Calculated properties

fully H-covered Si(110) surface (one terminal H per first-layer Si), band of the Si-H stretch of SiH bonded to three Si (4 modes per cell) at the reacting site after the step Si-H* + MoO2Cl2 → Si-MoO2Cl* + HCl, simulation cell of 1.3 nm²; rev-vdW-DF2 (remark: not checked against measurements; the product may have lower forms); IR intensity per cell with the field normal to the surface: 12 km/mol
Cl_1 on clean TiN(100); r²SCAN+rVV10 (remark: the program warned about an electronic state); adatom–Ti bond length (shortest) at the most stable site: 2.34 Å; adsorption height at the most stable site, measured from the clean surface's topmost atom: 2.42 Å; Bader charge at the most stable site: -0.70 e; adatom local spin magnetic moment, magnitude, by Hirshfeld analysis at the energetically most favourable site: 0.00 Bohr magnetons
amorphous phase of In-Ga-Zn-O with 4:1:1 cation stoichiometry, In atom (bonded to 6 O at 2.07 to 2.35 Å), defect-free, melt-quenched sample 4; HSE06 on r²SCAN geometries (remark: such values missed their lab check, which had only other elements; a learned potential made the glass; the sign means little, as η is near 1); ¹¹⁵In nuclear quadrupole coupling constant (C_Q): 251 MHz
P6₃mc phase of GaN with 2.08% of its gallium atoms replaced by silicon (9.2×10²⁰ cm⁻³), without spin-orbit coupling, periodic arrangement of neutral dopant atoms, undoped bulk r2SCAN cell dimensions; TASK on r²SCAN geometries (remark: the same calculation in HSE06 missed its lab check); E_F relative to the VB edge: 4.111 eV; upward shift of the absorption onset energy: 1.290 eV; optical effective mass of electrons m*_opt: 0.410 m_e; ω_p (unscreened): 1.76 eV
clean Ru(0001), reaction AcOH → OAc* + H* (by O-H scission; AcOH = acetic acid), supercell area of 1.01 nm²; rev-vdW-DF2//r²SCAN+rVV10 (remark: not checked against measurements); ΔE_r for forming the adsorbed products from the non-interacting reactants, with the surface annealed: -1.93 eV
rutile TiO2 with 2 Al for Ti and 1 O vacancy in 8 formula units, lowest arrangement found, (110) film at +1% biaxial strain, space group Cm, the ideal rutile cell's axes a ≤ b, single domain at 0 K and fixed strain; GGA-PBEsol (remark: the same calculation in r2SCAN+rVV10 missed its lab check; undoped rutile TiO2 comes out much too soft); lowest principal static k-value: 31.0; principal static dielectric constant ε_2 (ε_1 ≤ ε_2 ≤ ε_3): 37.7; largest principal component of the total (electronic + ionic) static dielectric tensor: 121
elementary step cyclo[C(CH2CH3)CH2CH2CH2CH2]* → cyclo[C(CH2CH3)CH2CH2CH2CH]* + H* on the Rh(111) surface; harmonic transition-state theory on r²SCAN+rVV10//rev-vdW-DF2 (remark: the same calculation in rev-vdW-DF2 missed its lab check on barriers; the slab's lower magnetic state isn't used); base-10 logarithm of the forward reaction rate constant in s⁻¹ at 200 °C: 10.8; base-10 logarithm of the forward reaction rate constant in s⁻¹ at 300 °C: 11.1; base-10 logarithm of the forward reaction rate constant in s⁻¹ at 400 °C: 11.3; log10 of the reverse rate coefficient in s⁻¹ per surface site at 300 °C, for unit coverages of the reacting species: 4.6
wurtzite GaN:Ge with 6.25% cation-site substitution and 2.08% of cation sites vacant for charge compensation, unstressed, one Ga44Ge3N48 SQS, uniform polarity inversion across the flat-layer hexagonal state; r²SCAN (remark: the same calculation in r2SCAN+rVV10 missed its lab check; real films switch at far lower fields); ideal coercive field from the steepest point of the switching energy profile, forward: 37.7 MV/cm; ideal coercive field from the steepest point of the switching energy profile, backward: 37.6 MV/cm
gaseous MoO(OH)2⁻, anion of: dihydroxooxomolybdenum; ωB97M-V//ωB97X-D3(BJ); ground-state spin multiplicity (2S + 1): 2
fluorine substituting for oxygen in amorphous InGaZnO4 generated with a cooling rate of 270 K/ps, where the host O had one 1.82 Å bond to Ga and two bonds to In of 2.13 and 2.18 Å; HISS (remark: a learned potential made the glass; not checked against measurements; one site in one model); transition level (+1/−1) below E_c: -0.26 eV
trivalent silicon center bonded to one Si and two O atoms near the interface in SiO2-covered Si0.75Ge0.25(110) strained to match Si, 1.4 Å into the amorphous SiO2 from interface 1, total charge +1, reaction: Si-H + H in a bond of the channel → bare Si + H2; r²SCAN (remark: one path at one site in one model; the same calculation in HSE06 missed its lab check); relative IS energy (reference: neutral dangling bond alone + H2 gas + hole at E_v of Si0.75Ge0.25): -0.35 eV; energy of the transition state measured from the separated neutral dangling bond, H2 gas molecule and hole at the top of the Si0.75Ge0.25 valence band: 1.03 eV; ΔE of the final state (reference: dangling bond alone at q = 0, free H2, one hole at the Si0.75Ge0.25 VBM): -0.11 eV
lanthanum- and scandium-doped Pca2_1 Hf0.5Zr0.5O2 with the two dopants on 3.12% and 3.12% of the cation sites respectively and 1.56% of the O sites vacant for charge compensation, fully relaxed, single Hf15Zr15LaScO63 SQS; DFT-LDA (remark: not checked against measurements); mean optical dielectric constant: 5.31
wurtzite AlN:Mg,Zr (25 cation% Mg, 25 cation% Zr, substituted as whole cation columns along c), no applied stress or strain, modeled with an Al24Mg12Zr12N48 cell; DFT-LDA (remark: the same calculation in HSE06 missed its lab check); theoretical VBM–CBM gap (counting any defect levels): 2.43 eV
a-HfO2 (6.7 OH/nm²), reaction [C4H10O3P]H* + Hf(OtBu)4 → [C4H10O3P]Hf(OtBu)3* + tBuOH (Hf(OtBu)4 = tetrakis(tert-butoxo)hafnium) at a full inhibitor layer of butylphosphonic acid (bound by BuPO3H2 + OH* → PC4H10O3* + H2O; 3.3 per nm²), supercell area of 1.19 nm²; r²SCAN+rVV10 (remark: one patch of a glass that a learned potential made); shorter reacting H-O distance at the transition state: 1.06 Å; longer of the two H-O distances involved in the reaction at the transition state: 1.40 Å; shorter reacting Hf-O distance at the transition state: 2.14 Å; longer of the two Hf-O distances involved in the reaction at the transition state: 2.86 Å
adlayer of acac on Al-terminated RuAl(100), 1.61 nm² cell, acac: acetylacetonate; optB88-vdW//rev-vdW-DF2 (remark: not checked against measurements; a forced packing, past saturation); ΔE_f per adsorbate at θ = 5.6 nm⁻² (ref. CH4(g), H2O(g), H2(g)): 4.15 eV
Si-terminated IrSi(011) slab (axes b < a < c) carrying adsorbed SiHCl3; detailed balance with unit sticking on r²SCAN+rVV10//rev-vdW-DF2 (remark: the same calculation in rev-vdW-DF2 missed its lab check on binding energies); log10 k_des (s⁻¹) at 200 °C: 10.6; log10 k_des (s⁻¹) at 300 °C: 11.4; log10 k_des (s⁻¹) at 400 °C: 12.0
3C-SiC [F-43m], H on C's site, neutral, 1 unpaired electron, H relaxed off the site, 1e20 defects/cm³; r²SCAN + T-matrix and Boltzmann transport (remark: this method missed its lab check; leaves out scattering by the defect's spin or reorientation); mean phonon-defect scattering rate τ⁻¹ at 2 THz from the force-constant perturbation V_K alone: 0.95 ns⁻¹; mean phonon-defect scattering rate τ⁻¹ at 3 THz from the force-constant perturbation V_K alone: 9.0 ns⁻¹; mean phonon-defect scattering rate τ⁻¹ at 4 THz from the force-constant perturbation V_K alone: 190 ns⁻¹; mean phonon-defect scattering rate τ⁻¹ at 6 THz from the force-constant perturbation V_K alone: 270 ns⁻¹; mean phonon-defect scattering rate τ⁻¹ at 8 THz from the force-constant perturbation V_K alone: 190 ns⁻¹; mean phonon-defect scattering rate τ⁻¹ at 12 THz from the force-constant perturbation V_K alone: 130 ns⁻¹
isolated neutral Ba–Hg atom pair, lowest electronic state found, interaction energy divided by the bare nuclear Coulomb repulsion; scalar-relativistic r²SCAN (remark: not checked against measurements); Coulomb screening factor for atoms 1.5 Å apart: 0.00108; Coulomb screening factor for atoms 1.6 Å apart: 0.000797; Coulomb screening factor for atoms 1.8 Å apart: 0.000437; Coulomb screening factor for atoms 2 Å apart: 0.000245; Coulomb screening factor for atoms 2.2 Å apart: 0.000139; Coulomb screening factor for atoms 2.4 Å apart: 7.85e-05
LaPt4In [F-43m], crystal structure from r2SCAN; r²SCAN+SOC; ballistic-limit conductance per cross-sectional area, current crossing the (001) plane: 0.302 ×10¹⁵ S/m²; ballistic-limit conductance per cross-sectional area, current crossing the (110) plane: 0.314 ×10¹⁵ S/m²; ballistic-limit conductance per cross-sectional area, current crossing the (111) plane: 0.311 ×10¹⁵ S/m²
B at the Σ3 (112)[1-10] symmetric tilt grain boundary of bcc Mo, areal solute density 1/0.73 nm⁻²; r²SCAN (remark: this method missed its lab check); solute binding energy at the most stable site relative to an interstitial site in bulk Mo, negative if bound: -1.32 eV
YAl3N4 [Cm], Ni interstitial defect, ordered alloy, under the most favorable growth conditions for the defect, Δμ_Ni = 0 eV relative to the elemental phase; r²SCAN with HSE06 band edges (remark: a lower state may be missing; the defect may not keep this charge in a larger cell; an unsure finite-size correction; not checked against measurements); formation energy at the VBM for charge state +4: -1.09 eV
non-crystalline Si3N4 functionalized with NH2 at 4.3 groups/nm² and NH at 4.3 groups/nm², surface N atom (bonded to H and 2 Si, and to Si of the adsorbate; 1.0 Å below the adsorbate-free surface's top heavy atom) beside intact adsorbed SiH2I2, surface coverage 0.86 nm⁻²; HSE06 ΔSCF on r²SCAN+rVV10 geometries (remark: its lab check passed, but had no case like this; one small patch, and a learned potential made the glass; the surface is metastable, as it has a lower form; partly dissociated, with a bond stretched by over 18%); N 1s core-electron binding energy (CEBE) from the adsorbate-free substrate's vacuum level on a scale anchored to one measured line: 402.55 eV; nitrogen 1s core-electron binding energy shift (ΔCEBE) from the same level in the substrate: 1.48 eV
Ir [Fm-3m], free-standing 1.11 nm thick (111) film, 5 atomic layers; RPBE on rescaled r²SCAN geometries; maximum magnetic moment per atomic site: 0.00 Bohr magnetons
clean Ge(001)-2×1, reaction H2O(g) → OH* + H* (dissociative adsorption) at the two atoms of one dimer (bare Ge and bare Ge), 2.56 nm² cell; transition-state theory on r²SCAN+rVV10 (remark: this method missed its lab check on barriers); log rate (base 10, s⁻¹ per free site) with the gas at 1 Torr as the initial state, at 300 °C: 1.4; log rate (base 10, s⁻¹ per free site) with the gas at 1 Torr as the initial state, at 400 °C: 1.5; log rate (base 10, s⁻¹ per free site) with the gas at 1 Torr as the initial state, at 500 °C: 1.6; log10 of the rate constant in s⁻¹ from the adsorbed state at 300 °C: 6.4; log10 of the rate constant in s⁻¹ from the adsorbed state at 400 °C: 7.2; log10 of the rate constant in s⁻¹ from the adsorbed state at 500 °C: 7.9
gas-phase dissociative ionization e⁻ + TiMeF2 → TiF2 + CH3⁺ + 2 e⁻; r²SCAN-D4//ωB97X-D3(BJ) (remark: not checked against measurements); thermochemical reaction threshold ΔE(0 K): 12.84 eV
Bi-doped monoclinic ZrO2 (P21/c) with Bi on 18.8% of cation sites and charge-compensating vacancies on 4.69% of O sites, fully relaxed, single Zr26Bi6O61 SQS; r²SCAN; one third of the trace of the static dielectric tensor at fixed strain: 22.6; smallest eigenvalue of the static ε_r tensor at zero strain change: 19.5; intermediate principal static κ at fixed strain: 23.9; largest principal static dielectric constant at fixed strain: 24.3
carbon-doped oxide (SiCOH) with two CH3 for every three Si (amorphous Si27C18O45H54 model), reaction Si-O + HF → Si-F + H-O of one molecule with one Si-O bond, site selected as typical, Si–O distance 1.63 Å, first shell of 3 O and 1 C for the attacked Si and 2 Si for the leaving O, Si–O–Si = 145°; rev-vdW-DF2 on r²SCAN+rVV10 geometries (remark: the same calculation in r2SCAN+rVV10 missed its lab check on reaction energies; the glass is a bond-switching model); energy change on reaction, starting from the free gas and the gas-free glass (negative when favoured): -0.30 eV
gaseous Ti(NH3), name: amminetitanium; r²SCAN-D4//ωB97X-D3(BJ) (remark: the singlet is spin-contaminated, so the true gap is probably about twice this); electronic energy difference (singlet minus triplet): 0.45 eV
a-SiO2 (4.1 OH/nm²), (1-ethyl-1,4-cyclohexadiene)(ethylbenzene)ruthenium adsorbed on a full inhibitor layer of (dimethylamino)trimethylsilane (bound by SiMe3(NMe2) + H* → SiC3H9* + C2H7N; 2.8 per nm²), less one molecule per cell,, supercell area of 1.45 nm²; transition-state theory on r²SCAN+rVV10 (remark: not checked against measurements; one patch of a glass that a learned potential made; the slab has a lower form; with estimated vibrations); k_B T² d ln k_des/dT for molecular desorption at 250 °C: 0.75 eV; log10 of the pre-exponential for desorption of the adsorbed molecule without reaction, in s⁻¹, at 250 °C: 19.1; log10 of the rate coefficient for molecular desorption in s⁻¹ at 150 °C: 10.2; log10 of the rate coefficient for molecular desorption in s⁻¹ at 250 °C: 11.9; log10 of the rate coefficient for molecular desorption in s⁻¹ at 350 °C: 13.0
adlayer of EtCp on Si-terminated NiSi2(111), A = 1.15 nm²; r²SCAN+rVV10//rev-vdW-DF2 (remark: not checked against measurements); E_f per adsorbate at 0.9 nm⁻² (average, referenced to CH4(g) and H2(g)): 6.98 eV; E_f per adsorbate at 1.7 nm⁻² (average, referenced to CH4(g) and H2(g)): 7.04 eV; E_f per adsorbate at 2.6 nm⁻² (average, referenced to CH4(g) and H2(g)): 7.02 eV; E_f per adsorbate at 3.5 nm⁻² (average, referenced to CH4(g) and H2(g)): 7.17 eV; E_f per adsorbate at 4.3 nm⁻² (average, referenced to CH4(g) and H2(g)): 7.43 eV; E_f per adsorbate at 5.2 nm⁻² (average, referenced to CH4(g) and H2(g)): 7.81 eV
reaction Ta(N(CH3)2)2* + H* → Ta(N(CH3)2)* + HN(CH3)2* on Si-terminated TaSi2(10-12); r²SCAN+rVV10//rev-vdW-DF2 (remark: this method puts whole depositions too far uphill); ΔE_r (each adsorbed species calculated separately): 0.41 eV
isolated MgO(100) slab of 8 cation planes built from the B1 (Fm-3m) phase, 2×2 slab model with a 35 Å² cross section, 1 NH3 added to each of its two faces; one-shot HSE06 on r²SCAN+rVV10 orbitals and geometries (remark: not checked against measurements; sensitive to the arrangement of H; the k-mesh can miss a band edge); mean IE of the two faces: 4.75 eV; depth of the conduction band minimum below the vacuum level, averaged over both faces: 0.79 eV; theoretical VBM–CBM gap (counting any surface states): 3.96 eV